Computed values

- KLaCs<sub>2</sub>I<sub>6</sub> [No. 146], at the lattice parameters of KLaTl<sub>2</sub>I<sub>6</sub>: r²SCANh calculated E<sub>gap</sub> 4.72 eV
- Li<sub>2</sub>GeMoN<sub>4</sub> [No. 82]: MACE-MPA-0 (machine-learned potential) V/N 12.4 Å3/atom
- ScGe2GaSeS4 [Cm]: r2SCAN meta-GGA V/N 21.0 Å3/atom
- Sr2Pb4Sb3As [Cm]: DFT (PBEsol) (remark: without LO-TO splitting) maximum zone-center phonon frequency (no LO-TO splitting) 152 1/cm